Calculated properties

Formula  Space group  System  lab value  Functional  Remark  Result
RuNb3  -  (010)-oriented film, approximately 9 Å thick, {110} in cubic notation, with tantalum replacing the outermost niobium  -  HSE06  -  electron work function 4.66 eV
orthorhombic NbTe5  Cmcm, No. 63  2D form, 2-layer  -  r2SCAN+SOC  -  electron work function 4.18 eV
trigonal AlV2F9  P-3m1, No. 164  -  -  HSE06  -  calculated gap between the highest occupied and lowest unoccupied levels 2.920 eV; largest atomic spin magnetic moment 1.658 μ_B
orthorhombic CuAsSe2  Pnma, No. 62  -  -  r2SCAN+D3(BJ)  -  volume per atom 21.7 A^3/atom
tetragonal Al4AuPt  P4/mmm, No. 123  lead-for-aluminum substitution, substitution level 1/16  -  WC  -  electronic DOS in a window of about ±0.4 eV centered on the Fermi energy 0.354 states/eV per atom
Zr5TaZn4  P4/mmm  -  -  MACE-MPA-0 (machine-learned potential)  -  G_Hill 39.43 GPa; polycrystalline Young's modulus (Hill) 105.2 GPa; stiffness matrix element C11 134.7 GPa; stiffness matrix element C12 103.6 GPa; stiffness matrix element C13 89.60 GPa; stiffness matrix element C33 121.0 GPa
orthorhombic Ni7Pt2FeMn2  Cmmm, No. 65  neutral platinum-site vacancy, 24-atom supercell, referenced to the pure elements  -  PBEsol  -  ΔE_f 2.56 eV
monoclinic VMoS2Se2  Pm, No. 6  neutral selenium-site vacancy (site 3 of 4), 24-atom supercell  -  r2SCAN  -  electronic DOS in a window of about ±0.4 eV centered on the Fermi energy 0.198 states/eV per atom; spin polarization P close to the Fermi level 8.38 %; total spin moment per cell 1.868 μ_B; largest atomic spin magnetic moment 0.696 μ_B
monoclinic ordered GaP0.75As0.25  Pm, No. 6  -  GaP0.75As0.25 (alloy, F-43m): band gap = 2.12 eV (300 K, indirect, single-crystal epitaxial film, optical measurement)  HSE06  -  calculated widest DOS gap near the Fermi level E_F 2.134 eV; calculated gap between the highest occupied and lowest unoccupied levels 2.134 eV
tetragonal RuLaGe  P4/nmm, No. 129  neutral interstitial hydrogen atom, 24-atom supercell, referenced to the pure elements  -  PBEsol  -  ΔE_f -0.62 eV
triclinic In2AlSe3  P1, No. 1  2D form, 2-layer  -  r2SCAN+D3(BJ)  -  m_e* 0.20 m₀
trigonal Sn2CuAu  P3m1, No. 156  arsenic-for-tin substitution (site 4 of 8), substitution level 1/24  -  r2SCAN  -  lattice parameter a 4.242 angstrom; cell parameter along the c axis 21.13 angstrom; average distance from the dopant site to its 6 nearest neighbors 2.718 angstrom; change in cell volume per atom -0.518 %
tetragonal NbHf2C3  I4/mmm, No. 139  -  -  PBEsol  -  electronic DOS in a window of about ±0.2 eV centered on the Fermi energy 0.240 states/eV per atom; G_Hill 210.4 GPa; polycrystalline Young's modulus (Hill) 503.8 GPa; stiffness matrix element C11 544.2 GPa; stiffness matrix element C12 173.8 GPa; stiffness matrix element C13 109.4 GPa
cubic BiSnBa2O6  Fm-3m, No. 225  -  -  r2SCAN  -  lattice parameter a 8.513 angstrom
Fe2CoGe  F-43m  (110) surface, 6.0 Å film  -  PBEsol  -  electron work function 4.84 eV
rhombohedral AlCu6Co  R-3m, No. 166  manganese-for-cobalt substitution, substitution level 1/4  -  PBEsol  -  lattice parameter a 4.034 angstrom; cell parameter along the c axis 19.85 angstrom; average distance from the dopant site to its 8 nearest neighbors 2.498 angstrom; change in cell volume per atom 0.832 %
InGa2PAs2  P3m1  Si substituting for P (site 2 of 2), 1 in 8  -  MS-B86bl  -  calculated widest DOS gap near the Fermi level E_F 0.347 eV; calculated gap between the highest occupied and lowest unoccupied levels 0.000 eV
tetragonal MnNaK2Cl6  I4/m, No. 87  neutral chlorine-site vacancy (2-fold site), 30-atom supercell, referenced to the pure elements  -  PBEsol  -  ΔE_f 1.51 eV
Co2Pt2Ni3  C2/m  -  -  r2SCAN  -  volume per atom 12.1 A^3/atom
(010) orthorhombic CuSr2 surface  Pnma, No. 62  8.6 Å slab  -  PBEsol  -  electronic DOS in a window of about ±0.2 eV centered on the Fermi energy 0.841 states/eV per atom
monoclinic Pt2ZrSe5Te  Cm, No. 8  -  -  r2SCAN+D3(BJ)  doubtful  m_e* 1.54 m₀
(001) monoclinic Ta2Cr2C3 surface  C2/m, No. 12  9.7 Å slab  -  PBEsol  -  average distance from each atom to its closest neighbor 1.972 angstrom; film thickness t from the outermost nuclear positions 7.924 angstrom; minimum interatomic distance 1.848 angstrom
As2Te3  -  chlorine-for-tellurium substitution (3-fold site) in a sheet, 4.76% Cl-doped  -  LDA  -  calculated widest DOS gap near the Fermi level E_F 0.634 eV; calculated gap between the highest occupied and lowest unoccupied levels 0.000 eV
(11-20) rhombohedral LaCsTe2 surface  R3m, No. 160  4.7 Å slab  -  HSE06  -  average distance from each atom to its closest neighbor 3.278 angstrom; film thickness t from the outermost nuclear positions 2.828 angstrom; minimum interatomic distance 3.075 angstrom